Simulation summary

* an O vacancy near the interface of amorphous HfO2 on monolayer WSe2, 6.3 Å into the amorphous HfO2 from interface 1, at a site bonded to 3 Hf: HSE06+D3(BJ) (remark: one site in one model; one charge is only metastable; the glass itself may hold the carrier; this method missed its lab check; includes rebonding) vertical 0 → +1 transition level above the valence band maximum of monolayer WSe2 0.69 eV, relaxation energy after the vertical transition from charge 0 to +1 1.39 eV, offset ΔQ of the potential energy minima in the configuration coordinate diagram, +1/0 16.9 amu^½ Å